a bilayer of α-In2Se3-type Al2Te3 (fourfold side down) on α-In2Se3-type Al2Te3 (fourfold side up) in AcBbA BaAcB stacking, sites lettered from the bottom, anions in capitals | optB86b-vdW (remark: not checked against measurements) | VB edge position relative to E_vac on the upper side: -5.667 eV | conduction band minimum relative to the top vacuum level: -4.899 eV
Ru(0001), with a quarter layer of O in hcp hollows (2×2), band of the skeletal bend at N bonded to two C and two Ru (mixed with the Hf-N stretch of N bonded to two C and Hf; motion of the slab's own bonds; the lower in wavenumber of 2 such; one mode per cell) at the reacting site after the step Hf(NMe2)4 → Hf(NMe2)3* + NMe2*, 1.0 nm² cell | rev-vdW-DF2 (remark: not checked against measurements; the product may have lower forms) | per-cell infrared absorption intensity for light polarized normal to the surface: 2.6 km/mol
Ge(100)-(2×1), with one OH and one H on each dimer, and every OH on the same side of the row, O atom (in O2; bonded to O, and to Ge of the surface; one of 2 alike) of reacted O2 (inserted into a surface Ge-Ge bond), coverage 0.78 per nm² | r2SCAN on r2SCAN+rVV10 geometries (remark: other products may be lower; less sure, as electrons probably drifted into a level that the hole pulls down) | Bader charge of O with the core hole (hole charge included): -0.40 e | extra electrons in the adsorbate's Bader volumes with the core hole relative to the ground state (overestimate of charge transfer): 0.62
diffusion of the pair of substitutional As and a vacancy on Si sites along the Σ9 (221)[1-10] symmetric tilt grain boundary in diamond-cubic Si, charge 0 | PBEsol (remark: not checked against measurements) | migration barrier along [114̄]: 1.41 eV
amorphous Ga-Zn mixed oxide with a molar Ga-to-Zn ratio of 2:1, Ga atom (bonded to 4 O; 3.12 Å from the defect) at an O vacancy holding one H (charge +1; as H on metal; the missing O was bonded to 2 Ga and 1 Zn; nearest metals Zn at 1.9 Å, Ga at 2.0 Å, Ga at 2.5 Å, Ga at 3.1 Å and Ga at 3.2 Å) | LAK on r2SCAN geometries (remark: such values missed their lab check; a learned potential made the glass) | nuclear quadrupole coupling constant C_Q of ⁷¹Ga: -15.2 MHz
cubic InAl₃P₄ (space group P4̄3m, #215), Ni dopant on an In site, an ordered alloy | HSE06 (remark: a charge may not be stable; this method missed its lab check) | minimum stable charge q_min: -2 e
tetragonal Nb₄N₃ (space group I4/mmm, #139), Sc dopant on a Nb site, the lowest of the inequivalent sites | optB86b-vdW on r2SCAN geometries (remark: not checked against measurements) | solution energy of Sc relative to bulk Sc and bulk Nb: -1.61 eV
densified amorphous SiO2, reaction Si-O + HCl → Si-Cl + H-O of one molecule with one Si-O bond, at one 1.64 Å bond picked for a low transition state, with the attacked Si bonded to 4 O, and the leaving O to 2 Si at an angle of 133° to the bond, at the transition state | r2SCAN+rVV10 (remark: the glass is a bond-switching model; a higher saddle may lie on the way) | distance between the attacked Si and the leaving O: 1.80 angstrom | distance of the molecule's chlorine atom from the attacked silicon atom: 2.54 angstrom | distance between the Cl of the molecule and the transferred H: 1.74 angstrom | distance between the leaving O and the transferred H: 1.07 angstrom